Computed values

hydrogen interstitial (H_i) in low-density amorphous InGaZnO4, density 5.24 g/cc (avg. over sites) was studied in DD-PBE0 + transition-state theory with r2SCAN prefactors (remark: a learned potential made the glass; not checked against measurements; in r2SCAN it would probably ionise first at some sites; a larger cell would probably lower r2SCAN's barrier at some sites), where its log₁₀ Γ (Γ in s⁻¹), minimum-barrier hop from metal-bonded H to hydroxyl, charge -1, T = 100 °C equals -2.3, its log₁₀ Γ (Γ in s⁻¹), minimum-barrier hop from metal-bonded H to hydroxyl, charge -1, T = 250 °C equals 2.1 and its log₁₀ Γ (Γ in s⁻¹), minimum-barrier hop from metal-bonded H to hydroxyl, charge -1, T = 400 °C equals 4.7.
the reaction CH3C(C)CH2* + O* → CH3C(C)CH* + OH* on the W(110) surface was studied in harmonic transition-state theory on r2SCAN+rVV10//rev-vdW-DF2 (remark: the same calculation in rev-vdW-DF2 missed its lab check on barriers), where its common logarithm of the rate constant of the forward reaction in s⁻¹ per site, at 200 °C and unit coverages equals 0.0, its common logarithm of the rate constant of the forward reaction in s⁻¹ per site, at 300 °C and unit coverages equals 2.3, its common logarithm of the rate constant of the forward reaction in s⁻¹ per site, at 400 °C and unit coverages equals 3.9 and its base-10 logarithm of the per-site reverse rate constant in s⁻¹ at 300 °C and unit coverages equals 7.0.
An In atom (bonded to 6 O; 2.56 Å from the defect) at interstitial H (charge -1; as a hydroxyl; nearest metals In at 2.4 Å, In at 2.6 Å, In at 2.6 Å, In at 2.9 Å and In at 3.0 Å) in amorphous indium zinc oxide with an atomic In:Zn ratio of 5:1 was studied in r²SCAN (remark: not checked against measurements; a learned potential made the glass; it may ionize in a larger cell; metals trap two of the electrons, and in HSE06 such forms are almost never as stable as charge +1; includes a lasting rearrangement of the glass; without the cell's charged background, about 0.2 eV higher per unit of positive charge; with the core hole its sign may differ), where its initial-state In 1s core-level shift (CLS) from the mean In binding energy in the defect-free film equals 0.19 eV and its In 1s binding energy shift in the initial-state approximation, relative to the same atom without the defect equals 0.15 eV.
Within B2GP-PLYP-D3(BJ)//ωB97X-D3(BJ), the process ZrClI(g) + e⁻ → ZrCl(g) + I⁺(g) + 2e⁻ (remark: not checked against measurements; includes a large, rough spin-orbit shift; a ground state's spin is unsure) is found to have a thermodynamic threshold (T = 0 K) of 14.35 eV.
the gas-phase dissociation GaH2(OiPr) → GaH(OiPr) + H was studied in PBE0-D3(BJ)//ωB97X-D3(BJ) (remark: not checked against measurements), where its D_0 equals 3.22 eV.
an isolated system of one neutral titanium atom and one neutral tungsten atom (lowest state found, referenced to the free atoms) was studied in scalar-relativistic Hartree-Fock (remark: not checked against measurements; lacks spin-orbit coupling, which matters here), where its potential energy of interaction with the atoms 1 Å apart equals 134.8 eV, its potential energy of interaction with the atoms 1.1 Å apart equals 83.71 eV, its potential energy of interaction with the atoms 1.2 Å apart equals 52.71 eV, its potential energy of interaction with the atoms 1.3 Å apart equals 33.59 eV, its potential energy of interaction with the atoms 1.4 Å apart equals 21.37 eV and its potential energy of interaction with the atoms 1.5 Å apart equals 14.16 eV.
An In atom (bonded to 5 O; 3.32 Å from the defect) at interstitial H (charge +1; as a hydroxyl; nearest metals Zn at 2.3 Å, In at 2.5 Å, Zn at 2.6 Å, In at 2.6 Å and In at 2.8 Å) in amorphous In-Ga-Zn oxide (In:Ga:Zn = 2:2:1) was studied in r²SCAN (remark: not checked against measurements; a learned potential made the glass; without the cell's charged background, about 0.2 eV higher per unit of positive charge; with the core hole its sign may differ), where its initial-state In 1s core-level shift (CLS) from the mean In binding energy in the defect-free film equals 0.14 eV and its In 1s binding energy shift in the initial-state approximation, relative to the same atom without the defect equals 0.04 eV.
Within r2SCAN-D4//ωB97X-D3(BJ), the gas-phase dissociative electron attachment e⁻ + TiCl3(O2CH) → TiCl2(O2CH) + Cl⁻ (remark: not checked against measurements) is found to have a thermodynamic threshold (T = 0 K) of 0.06 eV.
The reaction O-[C3H9Si]* + Hf(NMe2)4 → O-Hf(NMe2)3* + [C3H9Si]NMe2 (Hf(NMe2)4 = tetrakis(dimethylamido)hafnium) at a full inhibitor layer of (dimethylamino)trimethylsilane (bound by SiMe3(NMe2) + H* → SiC3H9* + C2H7N; 3.0 per nm²), less one molecule per cell, on monoclinic ZrO2(-111), hydroxylated (4.5 bridging OH per nm²) (1.33 nm² slab cell, gas phase at 10 Pa) was studied in transition-state theory on rev-vdW-DF2//r2SCAN+rVV10 (remark: not checked against measurements; from a constrained structure, not a true saddle; with estimated vibrations), where its log10(k/s⁻¹) from the adsorbed state at 250 °C equals -4.4.
Within scalar-relativistic r2SCAN, an isolated pair of neutral N and Sr atoms (lowest electronic state found, relative to the separate atoms) (remark: not checked against measurements) is found to have a potential energy of interaction with the atoms 0.45 Å apart of 780.3 eV, a potential energy of interaction with the atoms 0.5 Å apart of 580.3 eV, a potential energy of interaction with the atoms 0.6 Å apart of 339.7 eV, a potential energy of interaction with the atoms 0.7 Å apart of 203.8 eV, a potential energy of interaction with the atoms 0.8 Å apart of 120.9 eV and a potential energy of interaction with the atoms 0.9 Å apart of 71.09 eV.
scission of CH3Cl* into CH3* and Cl* on the (011) face of IrSi terminated by Si (axes b < a < c) was studied in harmonic transition-state theory on RPBE//rev-vdW-DF2, where its log10(kf/s⁻¹) at 200 °C equals 3.7, its log10(kf/s⁻¹) at 300 °C equals 5.2, its log10(kf/s⁻¹) at 400 °C equals 6.3, its base-10 logarithm of the per-site reverse rate constant in s⁻¹ at 300 °C and unit coverages equals -12.1 and its log10 of the probability of reaction per surface impingement from the gas at 300 °C equals -10.5.
Within ωB97M-V/C-PCM//B3LYP-D4, H3PO4 + Si(OH)(OSiH3)(NHSiH3)2 → SiH3(NH2) + Si(OH)(OSiH3)(NHSiH3)(OP(O)(OH)2) in aqueous solution (non-ionized species at 1 mol·L⁻¹ in pure water, solvent not modeled explicitly) (remark: checked against only a few measurements) is found to have a ΔG at 25 °C of -32.4 kJ mol⁻¹.